Computed values

Zr$_{3}$Ta$_{3}$CN$_{2}$ (space group P3m1) / r2SCAN / enthalpy of formation -1.0 eV atom⁻¹
Ta$_{2}$VN$_{3}$ (space group R32) / MS-PBEl / V/N 10 Å³ per atom
TiGe$_{2}$ (space group I4/mmm) / r2SCAN / ρ 6.657 g/cm3 / mean nearest-neighbour distance 2.751 Å / lattice constant a 3.356 Å / c-axis length 8.555 Å / average Ti-site bond length (10 nearest neighbors) 2.778 Å; vs measured: TiGe2 (TiSi2 type, Fddd): density = 6.69 g/cm³ (X-ray)
Rh$_{4}$Mn (space group I4/m) / r2SCAN (remark: not the ground state) / V/N 14 Å³ per atom
Cs$_{3}$F$_{2}$Cl (space group P$\bar{3}$m1) / SevenNet-0+D3(BJ) (machine-learned potential) / enthalpy of formation -2.5 eV atom⁻¹
B$_{4}$P$_{2}$AsSb (space group P$\bar{4}$m2), -4.5% strain applied along the [001] axis / PBE0 / calculated energy gap 1.8 eV
In4AlSb5 (space group Imm2) / PBEsol / bulk modulus B 44 GPa
IrLaGe (space group P$\bar{6}$m2) / optPBE-vdW / enthalpy of formation -0.8 eV atom⁻¹